Calculated properties

Crystal	Symmetry	Case	Method	Density of states within about 0.4 eV of the Fermi energy [states/eV per atom]
triclinic YRuAl11 intermetallic	No. 2	neutral missing aluminum atom (v_Al) (next to 9 Al, 1 Ru and 2 Y), supercell of 26 atoms	r2SCAN meta-GGA	0.369
cubic Ba4Cu3O6Se	No. 229	-	AM05	0.176
Ca2IrCuN	P4/mmm	neutral Cu vacancy, 30-atom cell	DFT (PBEsol)	0.382
Mo3VS4Te4	Imm2	-	HSE06 hybrid DFT	0.273